{"formula": "TaRhP", "sg": "Pnma", "case": "(010) surface, 7.5 Å film", "xc": "rev-vdW-DF2", "remark": "doubtful: it includes the strain energy of another functional's geometry", "surface energy [J/m²]": 2.43}
{"formula": "BaMgCu₂Si₂", "sg": "No. 164", "xc": "HSE06", "formation energy [eV per atom]": -0.25}
{"formula": "NaO (110) surface", "sg": "No. 64", "case": "8.6 Å film", "xc": "PBEsol+D3", "remark": "doubtful: it includes the strain energy of another functional's geometry", "surface energy [J/m²]": 0.85}
{"formula": "CaCoF₄", "sg": "No. 88", "xc": "HSE06", "formation energy [eV per atom]": -3.31}
{"formula": "Pb₈SSe₇", "sg": "No. 47", "case": "neutral point defect v_Pb (site 4 of 4), 32-atom cell, from the pure elements", "xc": "SevenNet-l3i5 (machine-learned potential)", "formation energy [eV]": 1.50}
{"formula": "Ta2WCo9", "sg": "P4/mmm", "case": "neutral W vacancy, 48-atom cell", "xc": "PBEsol", "density of states within about 0.4 eV of the Fermi level [states/eV per atom]": 1.195}
{"formula": "CdS", "sg": "R3m", "xc": "HSE06", "lattice constant a [Å]": 4.168, "lattice constant c [Å]": 50.84}
{"formula": "NaLi₃Ca₄Tl₄Sn₄", "sg": "No. 215", "xc": "HSE06", "remark": "doubtful: the gap is so narrow that the bands may be inverted", "electron effective mass [electron masses]": 0.09}